Simulation summary

rev-vdW-DF2 run on B diffusion in bulk Rh (remark: the same calculation in r2SCAN missed its lab check) finished: diffusion activation energy Q, including any defect formation = 2.10 eV
PBEsol run on S diffusion along the coincidence interface of Cu(111) with Al-terminated wurtzite AlN(0001), coincidence-site match of 13:9 surface cells, θ = 13.9°, AlN strain -2.2%, -2.2% (remark: the same calculation in r2SCAN missed its lab check; an idealized interface) finished: Arrhenius activation energy for diffusion along [1̄01], including any point-defect formation term = 2.04 eV, Arrhenius activation energy for diffusion along [12̄1], including any point-defect formation term = 2.04 eV, activation energy difference relative to bulk diffusion, along the easiest direction = 0.43 eV, activation energy of the triple product sδD_gb minus that of bulk diffusion (easiest direction) = -0.69 eV
RPBE+D4 run on C diffusion in bulk Mo (remark: the same calculation in r2SCAN missed its lab check) finished: diffusion activation energy Q, including any defect formation = 1.30 eV
RPBE run on In diffusion along the Σ7 (21-30)[0001] symmetric tilt grain boundary in hcp Ru (remark: the same calculation in r2SCAN missed its lab check) finished: Arrhenius activation energy for diffusion along [0001], including any point-defect formation term = 3.31 eV